First-principles data

r2SCAN+rVV10 with HSE06 band edges gives cubic CuI(110) with a cubic CdF2(110) overlayer a ΔEv (CdF2 relative to CuI) of -4.25 eV and a ΔEc (CdF2 relative to CuI) of -1.58 eV.

r2SCAN+rVV10 with HSE06 band edges gives cubic BaTe(100) with an orthorhombic CaZrO3(010) overlayer a ΔEv (CaZrO3 relative to BaTe) of -2.28 eV and a ΔEc (CaZrO3 relative to BaTe) of 1.31 eV.

r2SCAN+rVV10 with HSE06 band edges predicts that tetragonal ScPO4(110) with a tetragonal MgF2(100) overlayer, lattice match 2 has a ΔEv (MgF2 relative to ScPO4) of -1.73 eV and a ΔEc (MgF2 relative to ScPO4) of 1.19 eV.

r2SCAN+rVV10 with HSE06 band edges predicts that cubic RbGeI3(110) with a cubic CdS(110) overlayer has a ΔEv (CdS relative to RbGeI3) of -1.30 eV and a ΔEc (CdS relative to RbGeI3) of 0.450 eV.

r2SCAN+rVV10 with HSE06 band edges gives cubic BaSnO3(100) with a brownmillerite Ba2In2O5(100) overlayer a ΔEv (Ba2In2O5 relative to BaSnO3) of 2.19 eV and a ΔEc (Ba2In2O5 relative to BaSnO3) of 1.78 eV.

r2SCAN+rVV10 with HSE06 band edges gives P63mc CdBr2(0001) [4H polytype] on Pnma SrGd2O4(100), fit 2 (remark: 4f levels left out) a ΔEv (CdBr2 relative to SrGd2O4) of -2.86 eV and a ΔEc (CdBr2 relative to SrGd2O4) of -4.06 eV.

r2SCAN+rVV10 with HSE06 band edges gives Fm-3m BaS(100) on Cmce Ba5Sb4(001) a ΔEv (BaS relative to Ba5Sb4) of -2.18 eV and a ΔEc (BaS relative to Ba5Sb4) of 0.172 eV.

r2SCAN+rVV10 with HSE06 band edges gives cubic PbTiO3(100) with a cubic BaO(100) overlayer, lattice match 2 a ΔEv (BaO relative to PbTiO3) of -0.124 eV and a ΔEc (BaO relative to PbTiO3) of 0.395 eV.

r2SCAN+rVV10 with HSE06 band edges gives orthorhombic ZrGeTe4(010) with a cubic ZnSe(110) overlayer a ΔEv (ZnSe relative to ZrGeTe4) of -0.863 eV and a ΔEc (ZnSe relative to ZrGeTe4) of 0.840 eV.

r2SCAN+rVV10 with HSE06 band edges gives monoclinic LaVO4(001) with a X1-La2SiO5(100) overlayer a ΔEv (La2SiO5 relative to LaVO4) of 1.19 eV and a ΔEc (La2SiO5 relative to LaVO4) of 2.31 eV.

r2SCAN+rVV10 with HSE06 band edges predicts that trigonal Te(10-10) with a cubic NaF(100) overlayer has a ΔEv (NaF relative to Te) of -3.87 eV and a ΔEc (NaF relative to Te) of 4.56 eV.

r2SCAN+rVV10 with HSE06 band edges gives orthorhombic SrGd2O4(001) with a cubic PbTe(100) overlayer (remark: 4f levels left out) a ΔEv (PbTe relative to SrGd2O4) of 2.14 eV and a ΔEc (PbTe relative to SrGd2O4) of -2.56 eV.

r2SCAN+rVV10 with HSE06 band edges gives cubic CdF2(111) with a fluorite CaF2(111) overlayer a ΔEv (CaF2 relative to CdF2) of -0.465 eV and a ΔEc (CaF2 relative to CdF2) of 3.80 eV. Measurements on the interface of CaF2 with CdF2 find a conduction band offset of 2.9 eV (CaF2's edge is the higher, film, on Si(111), XPS).

r2SCAN+rVV10 with HSE06 band edges gives hexagonal WSe2(0001) with a cubic KBr(100) overlayer a ΔEv (KBr relative to WSe2) of -1.63 eV and a ΔEc (KBr relative to WSe2) of 2.47 eV.

r2SCAN+rVV10 with HSE06 band edges gives tetragonal Rb2CaH4(001) with a monoclinic B4C(010) overlayer a ΔEv (B4C relative to Rb2CaH4) of 1.62 eV and a ΔEc (B4C relative to Rb2CaH4) of 0.975 eV.

r2SCAN+rVV10 with HSE06 band edges gives half-Heusler TmNiSb(110) with a fluorite CaF2(110) overlayer (remark: 4f levels left out) a ΔEv (CaF2 relative to TmNiSb) of -7.58 eV and a ΔEc (CaF2 relative to TmNiSb) of 1.53 eV.

r2SCAN+rVV10 with HSE06 band edges predicts that pyrite-type RuTe2(100) with a cubic RuSi(100) overlayer has a ΔEv (RuSi relative to RuTe2) of 0.828 eV and a ΔEc (RuSi relative to RuTe2) of 0.824 eV.

r2SCAN+rVV10 with HSE06 band edges gives Fm-3m CaTe(100) on Pnnm OsSb2(110) a ΔEv (CaTe relative to OsSb2) of 0.153 eV and a ΔEc (CaTe relative to OsSb2) of 1.29 eV.

r2SCAN+rVV10 with HSE06 band edges gives monoclinic Y2SiO5(10-1) with a hexagonal Sc2O2S(0001) overlayer a ΔEv (Sc2O2S relative to Y2SiO5) of 2.15 eV and a ΔEc (Sc2O2S relative to Y2SiO5) of -1.17 eV.

r2SCAN+rVV10 with HSE06 band edges predicts that antifluorite Na2Te(110) with an orthorhombic Bi2SiO5(100) overlayer has a ΔEv (Bi2SiO5 relative to Na2Te) of -1.38 eV and a ΔEc (Bi2SiO5 relative to Na2Te) of -0.358 eV.

r2SCAN+rVV10 with HSE06 band edges predicts that orthorhombic ZnSiN2(100) with a δ-ZnCl2(100) overlayer, lattice match 2 has a ΔEv (ZnCl2 relative to ZnSiN2) of -2.52 eV and a ΔEc (ZnCl2 relative to ZnSiN2) of -1.83 eV.

r2SCAN+rVV10 with HSE06 band edges gives rhombohedral Bi2Te3(0001) with a cubic NaCl(100) overlayer a ΔEv (NaCl relative to Bi2Te3) of -2.18 eV and a ΔEc (NaCl relative to Bi2Te3) of 4.24 eV.

r2SCAN+rVV10 with HSE06 band edges predicts that cubic Si(100) with a cubic KZnF3(100) overlayer has a ΔEv (KZnF3 relative to Si) of -4.25 eV and a ΔEc (KZnF3 relative to Si) of 1.01 eV.

r2SCAN+rVV10 with HSE06 band edges predicts that hexagonal GaS(0001) with a trigonal HfS2(0001) overlayer has a ΔEv (HfS2 relative to GaS) of -0.664 eV and a ΔEc (HfS2 relative to GaS) of -1.10 eV.